vdW-DF2 predicts that SO2 on an otherwise clean Rh(111) surface (molecularly adsorbed at 1.01 per nm²) has a shortest interfacial S-Rh bond, adsorbate S to substrate Rh of 2.33 angstrom.